Computed values

| Formula | Symmetry | Functional | Result |
|---|---|---|---|
| LaPt$_4$Si | Cmcm, No. 63 | r2SCAN | electrons per atom (filled shells, La 5d) 2.2; band centre from the Fermi level (filled shells, La 5d) -3.53 eV; electrons per atom (filled shells, La 4f) 0.2; band centre from the Fermi level (filled shells, La 4f) -2.69 eV; electrons per atom (filled shells, Pt 5d) 9.0; band centre from the Fermi level (filled shells, Pt 5d) -3.66 eV |
| C$_7$H$_3$NO$_4$Pb | P2$_1$/c, No. 14 | r2SCAN+rVV10 | electrons per atom (filled shells, Pb 6s) 1.9; band centre from the valence band top (filled shells, Pb 6s) -4.99 eV; electrons per atom (filled shells, Pb 6p) 0.9; band centre from the valence band top (filled shells, Pb 6p) -3.52 eV; electrons per atom (filled shells, C 2p) 2.5; band centre from the valence band top (filled shells, C 2p) -5.40 eV |
| C$_{14}$H$_{10}$N$_4$O$_6$S | P$\bar{1}$, No. 2 | r2SCAN+rVV10 | electrons per atom (filled shells, C 2p) 2.7; band centre from the valence band top (filled shells, C 2p) -5.55 eV; electrons per atom (filled shells, H 1s) 0.6; band centre from the valence band top (filled shells, H 1s) -5.84 eV; electrons per atom (filled shells, O 2p) 4.4; band centre from the valence band top (filled shells, O 2p) -3.64 eV |
| Ni$_3$(PO$_4$)(P$_2$O$_7$) | P2$_1$/c, No. 14 | r2SCAN+U | electrons per atom (filled shells, Ni 3d) 8.1; band centre from the valence band top (filled shells, Ni 3d) -2.80 eV; electrons per atom (filled shells, P 3p) 1.1; band centre from the valence band top (filled shells, P 3p) -5.56 eV; electrons per atom (filled shells, O 2p) 5.0; band centre from the valence band top (filled shells, O 2p) -3.43 eV |